First-principles data

a-SiO$_2$ with a surface OH coverage of 4.1 per nm², dicarbonyl(methylcyclopentadienyl)(nitrosyl)molybdenum adsorbed on a full inhibitor layer of acetic acid (bound by AcOH + OH* → C2H3O2* + H2O; 3.4 per nm²), 1.45 nm² surface unit cell, gas-phase pressure of 10 Pa
functional: transition-state theory on rev-vdW-DF2//r²SCAN+rVV10
remark: not checked against measurements; one patch of a glass that a learned potential made; the slab has a lower form; with estimated vibrations
log10 of the equilibrium fractional coverage by the intact molecule, ignoring reactions (250 °C): -8.8

a-HfO$_2$ with a surface OH coverage of 6.7 per nm², reaction O-H* + HfCpCl3 → O-HfCl3* + CpH (HfCpCl3 = trichloro(cyclopentadienyl)hafnium) at a full inhibitor layer of butanethiol (bound by BuSH + OH* → C4H9S* + H2O; 3.3 per nm²), 1.19 nm² surface unit cell, gas-phase pressure of 10 Pa
functional: transition-state theory on HSE06-D3(BJ)//r²SCAN+rVV10
remark: not checked against measurements; an unconfirmed saddle; one patch of a glass that a learned potential made; with estimated vibrations
log10 of the rate constant of the reaction from the adsorbed state in s⁻¹ (250 °C): -8.9

TiN(100) (clean surface), reaction Ru(tmm)(CO)3 → Ru(tmm)(CO)2* + CO* (Ru(tmm)(CO)3 = tricarbonyl(trimethylenemethane)ruthenium) at a full inhibitor layer of 1,2-ethanedithiol (bound by ethanedithiol → C2H5S2* + ½ H2; 3.4 per nm²), 1.78 nm² surface unit cell, gas-phase pressure of 10 Pa
functional: transition-state theory on rev-vdW-DF2//r²SCAN+rVV10
remark: not checked against measurements; an unconfirmed saddle; its electronic state is in doubt; the product can fall back, so it assumes a further step that takes 1 s; the reference layer relaxed to a lower form; with estimated vibrations
log10 of the net rate per site in s⁻¹, ignoring competing reactions (150 °C): -18.6
log10 of the net rate per site in s⁻¹, ignoring competing reactions (250 °C): -17.3
log10 of the net rate per site in s⁻¹, ignoring competing reactions (350 °C): -16.7

clean (111) facet of Cu, RuO4 adsorbed on a full inhibitor layer of octylphosphonic acid (bound by OctPO3H2 → PC8H18O3* + ½ H2; 5.4 per nm²), less one molecule per cell,, 1.48 nm² supercell
functional: r²SCAN+rVV10
remark: it binds more strongly between the inhibitors; the reference layer relaxed to a lower form
shortest distance from the molecule's Ru to an inhibitor's H: 3.10 Å
height of the precursor's Ru above the undisturbed layer's top heavy atom: 1.6 Å
net Bader charge of the adsorbed molecule: -0.30 e

(2×2)-O/Ru(0001) with 1/4 ML of O at hcp sites, reaction HfCl4 → HfCl3* + Cl* at a full inhibitor layer of aniline (bound by aniline → C6H6N* + ½ H2; 4.0 per nm²), 1.76 nm² supercell
functional: r²SCAN+rVV10
remark: an inhibitor lifts off the surface, over an unknown barrier; includes a rearrangement of the surface; the inhibitors move aside, over an unknown barrier
Bader charge of the reacting Ru atom at the transition state: 0.31 e
Bader charge of the reacting O atom at the transition state: -1.15 e
Bader charge of the reacting Hf atom at the transition state: 2.51 e
Bader charge of the reacting Cl atom at the transition state: -0.61 e

clean (110) facet of W, reaction MoCl5 → MoCl5* (between the inhibitors) at a full inhibitor layer of FC6H4NH2 (bound by FC6H4NH2 → C6H5NF* + ½ H2; 2.7 per nm²), 1.48 nm² surface unit cell, gas-phase pressure of 10 Pa
functional: transition-state theory on rev-vdW-DF2//r²SCAN+rVV10
remark: not checked against measurements; each molecule is taken to wait as the bound ion; from a constrained structure, not a true saddle; its electronic state is in doubt; the adsorbed precursor is ionized, so this holds only at about one per cell; the inhibitors move aside, over an unknown barrier; the top may be a constrained point on the way into the layer; with estimated vibrations
log10 of the net rate per site in s⁻¹, ignoring competing reactions (250 °C): -5.9
log10 of the net rate per site in s⁻¹, ignoring competing reactions (400 °C): -4.8
log10 of the net rate per site in s⁻¹, ignoring competing reactions (550 °C): -4.1